hexagonal GaN, Mn–vacancy complex (Mn(Ga)–V(Ga)), charge +2, spin 5/2, about Cs symmetry, nucleus: Ga with 4 N at 1.93 to 1.95 Å, 6.11 Å from the atom with the most spin, mean of 2 alike by HSE (remark: a state with opposed spins is lower; the ground state is unsure) → e²qQ/h for ⁶⁹Ga 12.1 MHz, asymmetry parameter η 0.08, Voronoi spin population of the atom -0.004 electrons, s-orbital spin population in the atom's PAW sphere -0.006 electrons, site-projected net spin of p character (PAW sphere) -0.011 electrons, N_d↑ − N_d↓ in the atom's PAW sphere 0.009 electrons